Calculated properties

According to DFT-r2SCAN, MnAg11O2 (space group P-3m1) has a net moment of 0.00 μB/atom.